DFT results

## orthorhombic TiNbMo2 (space group Imm2), uniaxial strain ∥ [100]: +1.6%
r2SCAN results
density of states within about 0.2 eV of the Fermi energy: 0.823 states/eV per atom
mean Fermi velocity ⟨v_F⟩: 4.268 10⁵ m/s
energy relative to the unstrained structure: 2.672 meV per atom
uniaxial stress (tension positive): 3.585 GPa

## TiSnTe4 (space group P3m1)
rVV10 results
density of states within about 0.2 eV of the Fermi energy: 0.649 states/eV per atom

## trigonal MoSi3C4 (space group P3m1), +4.5% [11-20]/[1-100] shear strain
r2SCAN results
density of states within about 0.2 eV of the Fermi energy: 0.254 states/eV per atom
energy relative to the unstrained structure: 9.236 meV per atom
τ_shear: 6.274 GPa

## tetragonal Li2AlPTe (space group P4/mmm)
r2SCAN results
density of states within about 0.2 eV of the Fermi energy: 0.165 states/eV per atom

## TiW2Ge3Si3 (space group Cm)
PBEsol results
density of states within about 0.2 eV of the Fermi energy: 0.310 states/eV per atom

## HfNbSe4 (space group P2/m), at 3 GPa
AM05 results
density of states within about 0.2 eV of the Fermi energy: 0.420 states/eV per atom

## tetragonal Sr2IrO4 (distrontium iridium tetroxide) (space group I4/mmm), under 3 GPa pressure
LDA results
density of states within about 0.2 eV of the Fermi energy: 0.475 states/eV per atom

## trigonal ordered TiS1.5Se0.5 (space group P3m1), biaxially strained by -1.5% in the (0001) plane
LDA results
density of states within about 0.2 eV of the Fermi energy: 0.243 states/eV per atom

## orthorhombic Mn3Fe2RuAs3 (space group Amm2), uniaxial strain ∥ [100]: +0.8%
PBE results
density of states within about 0.2 eV of the Fermi energy: 0.442 states/eV per atom
near-E_F spin polarization: -44.79 %
maximum spin magnetic moment on a single atom: 3.164 Bohr magnetons
energy relative to the unstrained structure: 0.198 meV per atom
uniaxial stress (tension positive): 0.637 GPa

## CoNi2Cu (space group Cmmm)
r2SCAN+rVV10 results
density of states within about 0.2 eV of the Fermi energy: 0.820 states/eV per atom
mean Fermi velocity ⟨v_F⟩: 3.432 10⁵ m/s
near-E_F spin polarization: -63.96 %
maximum spin magnetic moment on a single atom: 2.039 Bohr magnetons

## monoclinic Ni3Fe (space group C2/m)
r2SCAN results
density of states within about 0.2 eV of the Fermi energy: 0.999 states/eV per atom
mean Fermi velocity ⟨v_F⟩: 3.041 10⁵ m/s
near-E_F spin polarization: -71.59 %
maximum spin magnetic moment on a single atom: 3.028 Bohr magnetons
expt.: Ni3Fe (Cu3Au type (L1_2), Pm-3m): ordered moment = 2.97 μB (for Fe, 298 K, neutron diffraction and magnetization)

## rhombohedral ordered Zr0.5Ti0.5N (space group R-3m), using the ZrMoN2 cell parameters
r2SCAN results
density of states within about 0.2 eV of the Fermi energy: 0.403 states/eV per atom
mean Fermi velocity ⟨v_F⟩: 6.476 10⁵ m/s